With hybrid DFT (HSE06), we obtain for a B-on-Ga substitution adjacent to a Li-on-Ga substitution in wurtzite GaN (N↑ − N↓ equivalent to 1 μB at q = +1 and 0 μB at q = 0, higher-lying local minimum at q = +1) (remark: the same atoms are lower as another defect; from an extrapolated curve; such values missed their lab check) a relaxation energy in charge state +1, from the equilibrium geometry of charge state 0 of 0.52 eV and an electron–phonon coupling strength (Huang–Rhys factor) in charge state +1, from the geometry of charge state 0 of 12.